DFT results

Ta8C5 in R-3m, +1.5% uniaxial strain along [0001] by GGA-PBE -> mean transverse strain -0.420 %
Pb2FeNbO6 in P4/mmm, +1% uniaxial strain along [001] by GGA-PBE (remark: not the ground state) -> mean transverse strain -0.245 %
trigonal Si3Ge2Sn in P3m1, -1% uniaxial strain along [1-100] by GGA-PBE -> mean transverse strain 0.227 %
trigonal Cd3SeTe2 in P3m1, +2% uniaxial strain along [0001] by r²SCAN -> mean transverse strain -0.602 %
Ta5N6 in P63/mcm, -0.5% uniaxial strain along [11-20] by GGA-PBE -> mean transverse strain 0.127 %
trigonal TlAlPt4P3I3 in P3m1, -1.5% uniaxial strain along [0001] by GGA-PBEsol -> mean transverse strain 0.426 %
tetragonal Ta2Zr in I4/mmm, +3% uniaxial strain along [001] by GGA-PBEsol -> mean transverse strain -1.077 %
WMoS3Se in P3m1, -1.5% uniaxial strain along [1-100] by PBE+D3(BJ) -> mean transverse strain 0.263 %
W3MoS4Se4 in P3m1, -1.2% uniaxial strain along [1-100] by PBE+D3(BJ) -> mean transverse strain 0.208 %
rhombohedral NiCoSi4 in R-3m, +1.5% uniaxial strain along [0001] by GGA-PBEsol -> mean transverse strain -0.337 %
trigonal AlGa2N2As in P3m1, +3.6% uniaxial strain along [11-20] by GGA-PBEsol -> mean transverse strain -0.803 %
rhombohedral boron subphosphide in R-3m, +1% uniaxial strain along [0001] by GGA-PBE -> mean transverse strain -0.124 %
tetragonal bilayer strontium ruthenate, -3% uniaxial strain along [110] by GGA-PBEsol -> mean transverse strain 0.879 %
trigonal GaInN2 in P3m1, -0.5% uniaxial strain along [0001] by GGA-PBEsol -> mean transverse strain 0.158 %
tetragonal NbTiN2 in P4/mmm, +1% uniaxial strain along [001] by GGA-PBEsol -> mean transverse strain -0.138 %
hexagonal argentous oxide, +2% uniaxial strain along [11-20] by GGA-PBE -> mean transverse strain -0.730 %